Computed values

- monoclinic SbTeI in No. 12, electron carriers: r²SCAN + spin-orbit coupling (remark: The undoped crystal's own electrons and holes change the coefficient by 10 μV/K or more up to 10¹⁸ per cm³ at 900 K, and the second set's often at heavier doping and lower temperature too. Those values hang on the gap, and on giving electrons and holes the same relaxation time. r2SCAN usually makes a gap too narrow. HSE06 gives these bands a gap of 1.04 eV) Seebeck coefficient S at T = 900 K and doping concentration 1e+18 cm⁻³ -419 μV K⁻¹, Seebeck coefficient S at T = 900 K and doping concentration 1e+19 cm⁻³ -360 μV K⁻¹, Seebeck coefficient S at T = 900 K and doping concentration 1e+20 cm⁻³ -182 μV K⁻¹, Seebeck coefficient S at T = 900 K and doping concentration 1e+21 cm⁻³ -65 μV K⁻¹
- triclinic Cu3AuS2 in No. 1, hole carriers: HSE06 + spin-orbit coupling Seebeck coefficient S at T = 900 K and doping concentration 1e+18 cm⁻³ 574 μV K⁻¹, Seebeck coefficient S at T = 900 K and doping concentration 1e+19 cm⁻³ 385 μV K⁻¹, Seebeck coefficient S at T = 900 K and doping concentration 1e+20 cm⁻³ 202 μV K⁻¹, Seebeck coefficient S at T = 900 K and doping concentration 1e+21 cm⁻³ 98 μV K⁻¹
- CuAu-I ordered InGaAs2, hole carriers: r²SCAN + spin-orbit coupling (remark: The undoped crystal's own electrons and holes change the coefficient by 10 μV/K or more up to 10¹⁸ per cm³ at 600 K and up to 10¹⁹ at 900 K, and the second set's often at heavier doping and lower temperature too. Those values, of which some even have their sign reversed, hang on the gap, and on giving electrons and holes the same relaxation time. r2SCAN usually makes a gap too narrow. HSE06 gives these bands a gap of 0.59 eV) Seebeck coefficient S at T = 900 K and doping concentration 1e+18 cm⁻³ -84 μV K⁻¹, Seebeck coefficient S at T = 900 K and doping concentration 1e+19 cm⁻³ 315 μV K⁻¹, Seebeck coefficient S at T = 900 K and doping concentration 1e+20 cm⁻³ 241 μV K⁻¹, Seebeck coefficient S at T = 900 K and doping concentration 1e+21 cm⁻³ 106 μV K⁻¹
- In3GaO6 in Ia-3, electrons: r²SCAN + spin-orbit coupling Seebeck coefficient S at T = 900 K and doping concentration 1e+18 cm⁻³ -440 μV K⁻¹, Seebeck coefficient S at T = 900 K and doping concentration 1e+19 cm⁻³ -247 μV K⁻¹, Seebeck coefficient S at T = 900 K and doping concentration 1e+20 cm⁻³ -92 μV K⁻¹
- monoclinic CsTh2(PO4)3 in No. 15, electron carriers: r²SCAN + spin-orbit coupling (remark: The electrons are so heavy that they may hop rather than move in bands, which the calculation assumes) Seebeck coefficient S at T = 900 K and doping concentration 1e+18 cm⁻³ -850 μV K⁻¹, Seebeck coefficient S at T = 900 K and doping concentration 1e+19 cm⁻³ -652 μV K⁻¹, Seebeck coefficient S at T = 900 K and doping concentration 1e+20 cm⁻³ -453 μV K⁻¹, Seebeck coefficient S at T = 900 K and doping concentration 1e+21 cm⁻³ -253 μV K⁻¹
- cubic LiInRh4O8 in No. 216, electron carriers: HSE06 + spin-orbit coupling Seebeck coefficient S at T = 900 K and doping concentration 1e+18 cm⁻³ -656 μV K⁻¹, Seebeck coefficient S at T = 900 K and doping concentration 1e+19 cm⁻³ -458 μV K⁻¹, Seebeck coefficient S at T = 900 K and doping concentration 1e+20 cm⁻³ -264 μV K⁻¹, Seebeck coefficient S at T = 900 K and doping concentration 1e+21 cm⁻³ -100 μV K⁻¹
- hexagonal SiP2O7 in No. 176, electron carriers: r²SCAN + spin-orbit coupling Seebeck coefficient S at T = 900 K and doping concentration 1e+18 cm⁻³ -554 μV K⁻¹, Seebeck coefficient S at T = 900 K and doping concentration 1e+19 cm⁻³ -358 μV K⁻¹, Seebeck coefficient S at T = 900 K and doping concentration 1e+20 cm⁻³ -174 μV K⁻¹
- monoclinic LaYO2(O2) in No. 8, electron carriers: HSE06 + spin-orbit coupling Seebeck coefficient S at T = 900 K and doping concentration 1e+18 cm⁻³ -797 μV K⁻¹, Seebeck coefficient S at T = 900 K and doping concentration 1e+19 cm⁻³ -599 μV K⁻¹, Seebeck coefficient S at T = 900 K and doping concentration 1e+20 cm⁻³ -402 μV K⁻¹, Seebeck coefficient S at T = 900 K and doping concentration 1e+21 cm⁻³ -212 μV K⁻¹